Calculated properties

* tetragonal rutile SnO2(001), 4.9 Å film: revPBE+D3(BJ) surface energy per unit area 2.28 J/m²
* tetragonal Cd2ZnS2Se(100) (I-4m2), 4.1 Å film: PBE+D3 (remark: doubtful: it includes the strain energy of another functional's geometry) surface energy per unit area 0.46 J/m²
* CsNaCl2 (R-3m), (11-20) surface, 6.7 Å film: DFT-PBE surface energy per unit area 0.16 J/m²
* monoclinic InAlP2 (Cm): GFN1-xTB (tight binding) isotropic shear modulus μ (Hill approximation) 30.42 GPa, Young's modulus (Voigt–Reuss–Hill average) 79.62 GPa, Poisson's ratio νH in the Hill approximation 0.309, Vickers hardness HV from an empirical formula 4.593 GPa, speed of sound (longitudinal, polycrystalline) 5.551 km s⁻¹, vt (polycrystal) 2.920 km s⁻¹
* trigonal InGaPAs (P3m1), Si substitutional on Ga (SiGa) (next to 4 As), 1 in 9: PBE+D3(BJ) (remark: doubtful: it includes the strain energy of another functional's geometry) substitution energy 1.23 eV
* hexagonal Hf2S (P63/mmc), neutral vacancy on the Hf sublattice (VHf), 24-atom cell: DFT-PBE average outward breathing displacement of the defect's nearest neighbours 0.005 Å, max. displacement of host atoms 0.060 Å
* trigonal MnNiSeTe(11-20) (P3m1), 7.8 Å film: DFT-PBE (remark: doubtful) ⟨dNN⟩ 2.436 Å, height difference between the highest and lowest nuclei in the film 7.609 Å, shortest interatomic distance 2.355 Å
* trigonal Be3Zn3Se3TeS2 (P31m): DFT-PBEsol atomic volume 19.4 Å³/atom
* CaMnAsBi (I-4m2), Fe substituting for Mn, under +3% of biaxial strain in the (001) plane (on the ordered crystal's own axes), 1 in 10: DFT-PBEsol (remark: doubtful) total magnetic moment per cell 0.218 μ_B, highest spin magnetic moment among all atomic sites 3.368 μ_B
* Sb2S3 (R-3m), neutral S-on-Sb antisite, under +1.5% of biaxial strain in the (0001) plane, 35-atom cell, S-rich: PBE+D3(BJ) energy of formation 1.20 eV
* Li18SbAs5 (P-62m): DFT-PBEsol atomic volume 16.6 Å³/atom
* Co2Al5 (P63/mmc), neutral Al-on-Co antisite (6-fold site), 28-atom cell: DFT (r2SCAN) DOS within ~0.4 eV of EF 0.305 states/eV per atom
* BiSbTe3 (R3m): LDA+SOC (remark: doubtful: the gap is so narrow that the bands may be crossed or inverted) calculated VBM–CBM gap 0.11 eV
* trigonal TiSiC2(11-20) (P3m1), 6.4 Å film: DFT-PBE electron affinity χ 3.63 eV
* orthorhombic BAs (Fmm2), freestanding sheet, 4 layers: DFT (r2SCAN) valence band maximum below the vacuum level 4.84 eV
* hexagonal Mg4AsBr5 (P-62m): DFT-PBEsol me* 0.24 mₑ